Crystal, Space group, System, Method, Remark, Seebeck coefficient S at T = 900 K and doping concentration 1e+18 cm⁻³ [μV/K], Seebeck coefficient S at T = 900 K and doping concentration 1e+19 cm⁻³ [μV/K], Seebeck coefficient S at T = 900 K and doping concentration 1e+20 cm⁻³ [μV/K], Seebeck coefficient S at T = 900 K and doping concentration 1e+21 cm⁻³ [μV/K]
cubic tungsten trioxide, -, electrons, r2SCAN+SOC, "The undoped crystal's own electrons and holes change the coefficient by 10 μV/K or more up to 10¹⁹ per cm³ at 900 K, and the second set's often at heavier doping and lower temperature too. Those values hang on the gap, and on giving electrons and holes the same relaxation time. r2SCAN usually makes a gap too narrow. HSE06 gives these bands a gap of 1.51 eV", -381, -422, -270, -107
LiTbO2, Pnma, electrons, r2SCAN+SOC, -, -723, -525, -330, -153